DFT results

Zn3PbCd6S2Te8 (P1)
functional: MACE-MPA-0 (machine-learned potential)
formation energy from the elements: -0.47 eV/atom

Rb2TaSBr5 (I4mm)
functional: PET-OMAD-S (machine-learned potential)
softest optical mode frequency at q = 0 (negative if unstable): 13.99 cm-1

Sc$_{2}$InO (R-3m, No. 166)
functional: HSE
formation energy from the elements: -1.74 eV/atom

NaAgTe (Cmme, No. 67)
functional: r²SCAN
electron effective mass m*: 0.41 m₀

Cs$_{2}$FeF$_{6}$ (P-3m1, No. 164), NSP calculation
functional: GGA-PBEsol
cell length a: 6.037 Å
unit-cell edge length c: 4.973 Å
theoretical density: 4.609 g/cm^3
mean NN distance: 2.093 Å

TiRuFeGe (F-43m, No. 216)
functional: SCAN+rVV10
formation energy from the elements: -0.66 eV/atom

NaCdF3 (R3c), +1% uniaxial strain along [11-20]
functional: r²SCAN
calculated minimum direct band gap: 4.188 eV

AgAu$_{2}$InSb$_{2}$ (P-4m2, No. 115)
functional: HSE
remark: doubtful: it includes the strain energy of another functional's geometry
formation energy from the elements: -0.07 eV/atom

Ca$_{3}$Zn$_{2}$As$_{4}$ (C2/m, No. 12)
functional: r2SCAN+SOC
electronic DOS in a window of about ±0.2 eV centered on the Fermi energy: 0.093 states/eV per atom

V$_{2}$MoSe$_{2}$Te$_{4}$ (P3m1, No. 156)
functional: HSE
magnetic moment: 0.22 μB per atom

MgLa2MoO6 (R-3)
functional: WC
magnetic moment: 0.20 μB per atom

MnFe$_{6}$Ge (P-6m2, No. 187), under uniaxial strain of +3.6% in the [11-20] direction
functional: GGA-PBEsol
remark: doubtful
calculated energy band gap: 0.00 eV